When triclinic SbB2O2F5 (P-1) is calculated with DFT-HSE06, the calculated minimum direct band gap is 6.66 eV. We ran DFT-r2SCAN on tetragonal Ti3CrC (P4/mmm) and found that its formation enthalpy is -0.4 eV per atom. We ran DFT-HSE06 on tetragonal spinel CuFe2O4 and found that its atomic volume is 11 Å³ per atom. We ran r²SCAN+rVV10 on the orthorhombic BaSe2S(111) surface (Cmm2) and found that its surface energy is 0.5 J/m2. We ran DFT-r2SCAN on Cr6Pt (C2/m) and found that its mass density is 8.81 g/cm^3, its energy relative to the most stable decomposition products is 78 meV atom⁻¹, its cohesive energy of the solid is 3.86 eV per atom and its D(E_F) is 0.67 per eV per atom. When rhombohedral GeRuO3 (R-3) is calculated with DFT-r2SCAN, the formation enthalpy is -1.1 eV per atom. We ran DFT-PBEsol on the B20 CoSi(201) surface (spin-unpolarized) and found that its surface energy is 2.5 J/m2. When trigonal Zn2NiO3 (P-3m1) is calculated with r²SCAN+U, the K_0 is 199 GPa.